Calculated properties

formula & system & method & remark & shortest Al–Al bond length [Å] & d$_{max}$(Al–Al) [Å] & distance from surface Al to the bonded Br atom of the adsorbate [Å] \\
\hline
bare Al(111) & surface Al atom (bonded to 6 Al, and to Br of the adsorbate; 0.3 Å above the adsorbate-free surface's top heavy atom) beside reacted HBr (split into Br (on Al) and H (on Al)), coverage 0.91 per nm² & r2SCAN+rVV10 & other products may be lower & 2.84 & 2.86 & 2.37 \\